When PtAlNi (P3m1) is calculated with SevenNet-0 (machine-learned potential), the lowest optical phonon at the zone centre (negative if imaginary) is 35.15 cm⁻¹. We ran DFT-HSE06 on tetragonal LaIr<sub>2</sub>AsSi (I4mm, tetragonal) and found that its lowest optical phonon at the zone centre (negative if imaginary) is 97.97 cm⁻¹. We ran DFT-PBEsol on tetragonal Ba<sub>6</sub>ZnAu (I4/mmm, tetragonal) and found that its lowest optical phonon at the zone centre (negative if imaginary) is 29.81 cm⁻¹. When trigonal BaScIrO<sub>6</sub> (P312, trigonal) is calculated with MACE-MPA-0 (machine-learned potential), the lowest optical phonon at the zone centre (negative if imaginary) is 72.90 cm⁻¹.